Calculated properties

## CaMo2O4 (Pmmn)
r2SCAN+U shifted to the HSE06 gap results
refractive index at long wavelengths: 2.23
electronic permittivity: 4.98
refractive index at 589 nm: 2.35
birefringence at long wavelengths: 0.174
birefringence at 589 nm: 0.237
Abbe number: 12

## rhombohedral Ba9As4S15 (R3m, no. 160)
r2SCAN+rVV10 results
electron effective mass: 1.40 electron masses

## tetragonal ThGeS4 (I4_1/amd, no. 141)
r2SCAN with spin–orbit coupling results
valence spin splitting: 0.00 meV
valence spin splitting coefficient α: 0.00 eV Å
conduction spin splitting: 0.00 meV
conduction spin splitting coefficient α: 0.00 eV Å

## triclinic C11H19NO6 (P-1, no. 2)
r2SCAN+rVV10 results
nearest neighbours (H–O): 1.01 Å
nearest neighbours (H–N): 1.03 Å
nearest neighbours (C–H): 1.09 Å
nearest neighbours (C–O): 1.22 Å

## monoclinic RbPaVO5 (C2/c, no. 15)
r²SCAN results
magnetisation: 0.085 T

## orthorhombic Ca3Pt2Zn3 (Pnma, no. 62)
r²SCAN results
formation energy: -0.7 eV per atom

## orthorhombic osmium sesquisilicide (Os2Si3) (Pbcn, no. 60)
r2SCAN with spin–orbit coupling results
valence spin splitting: 0.00 meV
valence spin splitting coefficient α: 0.00 eV Å
conduction spin splitting: 0.00 meV
conduction spin splitting coefficient α: 0.00 eV Å

## tetragonal Y2NiPt4Al3 (P-4m2, no. 115)
r²SCAN results
states at Fermi level with spin-orbit coupling: 0.49 per eV per atom
cohesive energy with spin-orbit coupling: 5.47 eV/atom

## orthorhombic Sr3Sn13 (Amm2, no. 38)
r²SCAN results
nearest neighbours (Sn–Sn): 2.98 Å
nearest neighbours (Sr–Sn): 3.46 Å

## tetragonal V6MoMn (P4/mmm, no. 123)
r²SCAN results
bulk modulus: 147 GPa

## tetragonal La2NiPd3Sn4 (P-4m2, no. 115)
r²SCAN results
permittivity at 633 nm (ε1): -4.8
permittivity at 633 nm (ε2): 13

## rhombohedral RbBa2Os3O12 (R-3m, no. 166)
HSE06 results
sizes of the largest moments within atomic spheres (Os): 0.13 μB

## monoclinic K2Na2ThO4 (C2/m, no. 12)
r2SCAN with spin–orbit coupling results
r2SCAN gap with the coupling: 2.32 eV

## monoclinic C17H21BrO (P2_1, no. 4)
r2SCAN+rVV10 results
field gradient Vzz (O): -18.5 ×10²¹ V/m²
field gradient's asymmetry (O): 0.87
quadrupole coupling size (O): 11.5 MHz
highest NQR line (O): 3.09 MHz
field gradient Vzz (Br): 72.5 ×10²¹ V/m²
field gradient's asymmetry (Br): 0.09

## cubic Co3CrSe4 (P-43m, no. 215)
r²SCAN results
Curie Weiss temperature: -1330 K

## tetragonal K3CdBr5 (I4/mcm, no. 140)
r2SCAN+rVV10 results
electron density of states mass: 0.46 m_e
effective density of conduction states at 300 K: 7.7e+18 per cm³
distance to the next conduction band: 1.07 eV
hole mass: 3.8 m_e
hole density of states mass: 3.0 m_e
effective density of valence states at 300 K: 1.3e+20 per cm³

## C32H28F6N8O4Zn (P-1)
r2SCAN+rVV10 results
volume: 10 Å³ per atom

## tetragonal HgFe2S2 (I4/mmm, no. 139)
r2SCAN+rVV10 results
volume: 22 Å³ per atom

## BaCaAu2Sn2 (P-3m1)
r²SCAN results
states at the Fermi level: 0.33 per eV per atom

## monoclinic C2H6GaI3Se (P2_1/c, no. 14)
r2SCAN+rVV10 results
energy above hull: 16 meV/atom
cohesive energy: 3.34 eV/atom
density: 3.52 g/cm³
formation energy with spin-orbit coupling: -0.295 eV/atom

## Ba3ZnSn3 (C2/m)
r²SCAN results
elastic constant (C44): 29.0 GPa
elastic constant (C55): 16.1 GPa
elastic constant (C66): 15.1 GPa
elastic constant (C15): -0.7 GPa
elastic constant (C25): 0.4 GPa
elastic constant (C35): -1.6 GPa

## hexagonal EuLuSi4N7 (P6_3mc, no. 186)
r²SCAN results
formation energy: -1.5 eV per atom

## triclinic C18H13N3O3 (P-1, no. 2)
r2SCAN+rVV10 shifted to the HSE06 gap results
refractive index at 589 nm (nearly perpendicular to the bc plane): 1.53
refractive index at 589 nm (at 42° from b): 2.23
refractive index at 589 nm (at 32° from c): 5.62

## rhombohedral CrZr6I12 (R-3, no. 148)
r2SCAN+rVV10 results
electrons per atom (filled shells, Cr 3d): 5.1
band centre from the valence band top (filled shells, Cr 3d): -0.95 eV
electrons per atom (filled shells, Zr 4d): 3.0
band centre from the valence band top (filled shells, Zr 4d): -1.95 eV
electrons per atom (filled shells, I 5p): 5.3
band centre from the valence band top (filled shells, I 5p): -3.19 eV

## tetragonal MnFeRh4Al2 (P4/mmm, no. 123)
r²SCAN results
elastic constant (C11): 370 GPa
elastic constant (C12): 118 GPa
elastic constant (C13): 143 GPa
elastic constant (C33): 338 GPa
elastic constant (C44): 128 GPa
elastic constant (C66): 98.7 GPa

## monoclinic Fr3NpF6 (C2/m, no. 12)
r2SCAN+U results
formation energy: -3.3 eV per atom

## orthorhombic W2BeB (Amm2, no. 38)
r²SCAN results
quadrupole coupling size (B): 0.074 MHz
highest NQR line (B): 0.038 MHz

## rhombohedral Ta6Mo (R-3m, no. 166)
r²SCAN results
mean Bader basin volume (Ta): 17.5 Å³
mean Bader basin volume (Mo): 18.7 Å³

## monoclinic K2LaPu3O12 (C2/m, no. 12)
r2SCAN+U results
other spins edge below the valence band top: 0.57 eV
other spins edge above the conduction band bottom: 0.14 eV

## orthorhombic V6W5Ru (Immm, no. 71)
r²SCAN results
colour CIELAB (L*): 81
colour CIELAB (a*): 0.00
colour CIELAB (b*): 3
colour CIELAB (C*): 3

## C12H10Na2O6P2 (C2/c)
r2SCAN+rVV10 results
bulk over shear modulus: 2.46
longitudinal sound speed: 4.81 km/s
transverse sound speed: 2.47 km/s
mean sound speed: 2.76 km/s
Debye temperature: 381 K
minimum lattice thermal conductivity: 1.2 W/(m K)

## orthorhombic Rb2BeSiSe4 (Fddd, no. 70)
r2SCAN+rVV10 results
formation energy: -1.1 eV per atom